HSE06 gives HfCuAg3Zn in R3m a calculated energy band gap of 0.0 eV.
HSE06 gives pyrite-type GeN2 in Pa-3 a calculated energy band gap of 3.7 eV.
HSE06 gives Ge1 O4 Ti1 in I-4m2, tetragonal (biaxially strained by +2% in the (001) plane, cell otherwise fixed) a calculated energy band gap of 3.9 eV.
WC predicts that Ba1 O6 Os2 in P-31m, trigonal has a calculated energy band gap of 0.0 eV.